{"compound": "(10-11) FeCo2Ni2 surface", "space_group": "R-3m", "system": "film thickness 8.5 Å", "method": "PET-OMat-S (machine-learned potential)", "E_surf [J/m^2]": 2.45}
{"compound": "Y4In2O", "space_group": "P21/m", "method": "GAM", "near-Fermi-level density of states (DOS, window half-width ≈ 0.4 eV) [states/eV per atom]": 0.798}
{"compound": "(100) Co2Ni surface", "space_group": "I4/mmm", "system": "film thickness 6.1 Å", "method": "r2SCAN", "net magnetization [μ_B/atom]": 1.51}
{"compound": "(100) Sr2CaAu2 surface", "space_group": "P4/mbm", "system": "film thickness 12.1 Å", "method": "r2SCAN", "vacuum work function [eV]": 2.64}
{"compound": "(100) MoRu2Ni surface", "space_group": "Imm2", "system": "film thickness 5.4 Å", "method": "r2SCAN+rVV10", "near-Fermi-level density of states (DOS, window half-width ≈ 0.2 eV) [states/eV per atom]": 1.349}
{"compound": "(110) Ti5Co3Al2 surface", "space_group": "P4/mmm", "system": "film thickness 8.1 Å", "method": "r2SCAN", "remark": "doubtful", "vacuum work function [eV]": 4.19}
{"compound": "PdAgO2", "space_group": "C2/m", "system": "(100) surface, 5.7 Å film", "method": "PBEsol", "E_surf [J/m^2]": 1.05}
{"compound": "Mg2Ru2Sn", "system": "(100) surface slab, about 10 Å thick, orientation given in the ordered crystal's axes, with silver in place of the outermost magnesium", "method": "HISS", "spin polarisation in the vicinity of the Fermi level [%]": -9.15, "maximum atom-resolved spin moment [μ_B]": 1.951}
{"compound": "(010) ZnInNO surface", "space_group": "Pmc21", "system": "film thickness 5.8 Å", "method": "HISS+SOC", "remark": "doubtful: the cells may differ in a second way, such as a distortion that only some of them made, so their differences needn't come from the stated change", "ionization energy [eV]": 6.33}
{"compound": "Y8Sb3PTe4", "space_group": "R-3m", "system": "neutral yttrium vacancy (next to 1 P, 2 Sb and 3 Te), 32-atom host supercell, chemical potentials taken from the elemental phases", "method": "SOGGA", "remark": "doubtful: it includes the strain energy of another functional's geometry", "energy of formation [eV]": 2.57}
{"compound": "(11-20) SrHOBr surface", "space_group": "P63mc", "system": "film thickness 10.4 Å", "method": "r2SCAN", "E_surf [J/m^2]": 0.44}
{"compound": "LiAg3Ru2O6", "space_group": "C2/m", "system": "Al substituting for Ru, 1 in 6", "method": "PBEsol", "spin polarisation in the vicinity of the Fermi level [%]": -27.37}
{"compound": "Ta3W5", "space_group": "Im-3m", "system": "niobium substituting for tantalum, 1 out of 12", "method": "HISS", "near-Fermi-level density of states (DOS, window half-width ≈ 0.4 eV) [states/eV per atom]": 0.474}
{"compound": "RhNiCu2", "space_group": "R-3m", "system": "neutral nickel vacancy, 36 atoms/cell", "method": "PBEsol", "mean outward displacement of first-shell atoms from the defect site [Å]": -0.005, "largest atomic shift in the host crystal [Å]": 0.052}
{"compound": "(0001) Cu6Al surface", "space_group": "R-3m", "system": "film thickness 14.3 Å", "method": "PBEsol", "vacuum work function [eV]": 4.95}
{"compound": "InGa3N2As2", "space_group": "R3m", "system": "carbon substituting for nitrogen (next to 3 Ga and 1 In), 1 out of 8", "method": "PET-MAD-S 1.6 (machine-learned potential)", "energy of substitution [eV]": 1.08}
{"compound": "MgLa2Sn9", "space_group": "P4/mmm", "system": "neutral magnesium-on-lanthanum antisite, 24-atom host supercell, chemical potentials taken from the elemental phases", "method": "MS-PBEl", "remark": "doubtful: it includes the strain energy of another functional's geometry", "energy of formation [eV]": 2.42}
{"compound": "β-technetium(III) chloride", "system": "neutral interstitial chlorine, supercell of 32 atoms, under chlorine-rich conditions", "method": "rev-vdW-DF2", "remark": "doubtful: it includes the strain energy of another functional's geometry", "energy of formation [eV]": 1.46}
{"compound": "(100) U2Ir2Sn surface", "space_group": "P4/mbm", "system": "film thickness 3.8 Å", "method": "LDA", "net magnetization [μ_B/atom]": 0.67}
{"compound": "Ca2LaTaO6", "space_group": "C2/m", "method": "SevenNet-0 (machine-learned potential)", "remark": "without LO-TO splitting", "maximum zone-center phonon frequency (no LO-TO splitting) [cm^-1]": 734}
{"compound": "NaLiZnSe2", "space_group": "C2/m", "system": "(110) surface, 7.6 Å film", "method": "HSE06", "ionization energy [eV]": 5.89}
{"compound": "La2Ru2Zn", "space_group": "Immm", "method": "PBEsol+DMFT", "calculated E_gap [eV]": 0.00}
{"compound": "NbVO5", "space_group": "P4/nmm", "method": "r2SCAN", "length of lattice vector a [Å]": 6.772, "c-axis lattice parameter [Å]": 4.088}
{"compound": "MnFe5Co2Ni2", "space_group": "P4mm", "system": "iridium substituting for cobalt (next to 4 Co and 8 Fe), 10% Ir substitution", "method": "PBEsol", "remark": "doubtful", "near-Fermi-level density of states (DOS, window half-width ≈ 0.4 eV) [states/eV per atom]": 1.260, "spin polarisation in the vicinity of the Fermi level [%]": 8.11, "net μ_spin per cell [μ_B]": 54.86, "maximum atom-resolved spin moment [μ_B]": 2.322}